First-principles data

When monoclinic Y2Cu2MgS5 in C2/m is calculated with PET-MAD, harmonic, on a structure that the potential relaxed and DFT didn't, the lowest optical phonon at Γ (negative if imaginary) by a learned potential is 56 cm⁻¹, the highest phonon at Γ without the LO shift by a learned potential is 330 cm⁻¹, the lowest phonon among the waves that double the cell (negative if imaginary) by a learned potential is 37 cm⁻¹, the most imaginary phonon (negative, or 0 if there is none) by a learned potential is 0 cm⁻¹, the top of the phonon spectrum by a learned potential is 361 cm⁻¹ and the mean phonon frequency by a learned potential is 188 cm⁻¹. We ran r²SCAN on cubic LiMnSe2 in Fd-3m and found that its volume is 19 Å³ per atom. We ran r²SCAN on orthorhombic Ti4CuO2 in Cmcm and found that its bulk modulus is 193 GPa. We ran r²SCANh on orthorhombic Ba3P2F4 in C222 and found that its theoretical band gap is 1.3 eV. When tetragonal Bi2CuO4 in I4/mmm is calculated with HSE06, the theoretical least direct gap is 2.07 eV, the density is 9.49 g/cm³ and the energy above competing phases is 143 meV/atom. In the lab, Bi2CuO4 (P4/ncc) shows a density of 8.56 g/cm³. When cubic ZrCo5 in F-43m is calculated with PBEsol, the density is 8.81 g/cm³, the energy above competing phases is 49 meV/atom and the states at Fermi level is 0.98 per eV per atom. We ran r²SCAN on monoclinic Be2SiO2NF in P21/m and found that its theoretical least direct gap is 6.28 eV. When NaReSiO6 in C2/c is calculated with r²SCAN, the theoretical band gap is 4.5 eV.